First-principles data

Formula	Symmetry	System	Theory	Remark	Result	measured
Pb3MgHg2Te6	Cmmm	-	PBEsol	-	density of states within about 0.4 eV of the Fermi level 0.288 states/eV per atom	-
ZrTaNb	P3m1	-	HSE12s	-	theoretical band gap 0.0 eV	-
SnS	Pm-3m	-	r2SCAN	-	density 5.647 g/cm³; mean distance to the nearest neighbour 3.065 Å; lattice constant a 3.539 Å; mean distance from the S site to its 8 nearest neighbours 3.065 Å	SnS (Pnma): density 5.08 g/cm³ (288 to 298 K)
NiFe3O6	Cmmm	-4.5% uniaxial strain along [001], other dimensions held	PBEsol	doubtful	energy relative to the unstrained cell 20.66 meV/atom; uniaxial stress, positive in tension -16.10 GPa	-
BeMg4Te5	I-4	-	PBEsol	-	volume 31 Å³ per atom	-
PbCdSe2	P63mc	-	HSE06	-	theoretical smallest direct gap 1.773 eV	-
ReMoPBi3	Cm	-	HISS	-	volume 21 Å³ per atom	-
In5Ga3Te4Se4	P3m1	-	rev-vdW-DF2	-	volume 31 Å³ per atom	-